We ran r2SCAN+rVV10 on the reaction Ru(dmpd)2 → Ru(dmpd)* + dmpd* (Ru(dmpd)2 = bis(2,4-dimethylpentadienyl)ruthenium) on Pt (111), bare (1.07 nm² cell) (remark: an unconfirmed saddle; its electronic state is in doubt) and found that its Bader charge on the reacting Pt atom in the transition state is 0.07 e and its Bader charge on the reacting Ru atom in the transition state is 0.74 e.